First-principles data

Calculations on monoclinic InAl4GaN6 (Cm) with r²SCAN+D3(BJ) (remark: doubtful: it includes the strain energy of another functional's geometry) yield a ΔH_mix relative to InGa5N6 (Cm) and InAl5N6 (Cm) of -5.797 meV/atom.